Calculated properties

cubic Y4Pd12P [Im-3m]
functional: r²SCAN
ε1 at 633 nm: 9.2
imaginary part of the dielectric constant at a wavelength of 633 nm: 21

Rb3PuSb2Te6 [C2/m]
functional: r²SCAN+rVV10
distance between the nearest antimony and tellurium atoms: 3.09 angstrom
distance between the nearest plutonium and tellurium atoms: 3.15 angstrom
distance between the nearest rubidium and tellurium atoms: 3.60 angstrom

monoclinic ruthenium diselenide [P21/m]
functional: r²SCAN+rVV10
me* along c: 0.98 m_0
electron effective mass me* along the b direction: 1.0 m_0
effective electron mass in the a direction: 1.8 m_0

monoclinic Sr3Ga3Al [C2/m]
functional: r²SCAN
small-sphere absorption in water over the 400–700 nm range: 17 μm²/μm³
small-sphere absorption in water over the 700–1350 nm range: 6.0 μm²/μm³

rhombohedral NaLi2AlH6 [R3]
functional: r²SCAN
in-plane (ab) hole effective mass: 4.2 m_0
c-axis hole effective mass: 1.6 m_0

BaAuScTe2Se [Cmcm]
functional: r²SCAN+rVV10
slope of Eg versus pressure: -37.6 meV/GPa
calculated derivative of the band gap with respect to ln V: 1.88 eV
calculated aV (lowest direct gap): 1.53 eV
inverse volume compressibility: 50.0 GPa

cubic Fe2Rh6B [Fm-3m]
functional: r²SCAN
mean Bader basin volume V_Bader of Fe: 10.7 Å³
mean Bader basin volume V_Bader of Rh: 15.2 Å³
mean Bader basin volume V_Bader of B: 5.1 Å³

monoclinic CsGaHP3O10 [C2]
functional: r²SCAN
density-of-states mass of conduction electrons: 0.49 m_0
electron effective density of states (Nc) at room temperature: 8.7e+18 cm^-3
energy offset of the second conduction band from the first: 1.71 eV
effective mass (holes): 9.0 m_0
effective hole mass for density of states calculations: 12 m_0
valence band effective density of states Nv at room temperature: 1.1e+21 cm^-3

triclinic C9H12ClN3O3Zn [P-1]
functional: r²SCAN+rVV10
number of 2p electrons per carbon atom in filled states: 2.6
occupied C 2p band centre relative to the VBM: -5.29 eV
number of 2p electrons per oxygen atom in filled states: 4.7
occupied O 2p band centre relative to the VBM: -4.43 eV
number of 3p electrons per chlorine atom in filled states: 5.7
occupied Cl 3p band centre relative to the VBM: -2.21 eV

LiIO4 [P21/c]
functional: r²SCAN + SOC
energy separation of the spin-split valence bands: 0.00 meV
linear spin-splitting coefficient for holes: 0.00 eV Å
conduction-band spin splitting: 0.00 meV
spin-splitting coefficient α for conduction electrons: 0.00 eV Å

orthorhombic ordered Mg0.5Zn0.5Pt [Cmmm]
functional: r²SCAN
mean Bader basin volume V_Bader of Mg: 4.9 Å³
mean Bader basin volume V_Bader of Pt: 21.6 Å³
mean Bader basin volume V_Bader of Zn: 10.8 Å³

monoclinic YAuSe2 [Pc]
functional: r²SCAN shifted to the HSE06 gap
n(589 nm) for E ⊥ bc: 3.67
refractive index for 589 nm light polarised parallel to the b-axis: 4.37
refractive index at 589 nm for light polarized along c: 4.78